Calculated properties

r2SCAN run on amorphous InGaZnO4 (cooled at 270 K/ps), O atom (bonded to 3 Ga; to 2 Ga and 1 Zn without the defect; 2.01 Å from the defect) at an O vacancy (charge +2; the missing O was bonded to 1 Ga and 2 Zn; nearest metals Ga at 2.0 Å, Ga at 3.0 Å, Zn at 3.0 Å, Zn at 3.0 Å and Ga at 3.1 Å) (remark: not checked against measurements; a learned potential made the glass; includes a lasting rearrangement of the glass; without the cell's charged background, about 0.2 eV higher per unit of positive charge; with the core hole its sign may differ) finished: initial-state O 1s binding-energy shift (relative to its element's mean in the defect-free film) = 0.96 eV, initial-state O 1s binding-energy shift (relative to the same atom without the defect) = 0.40 eV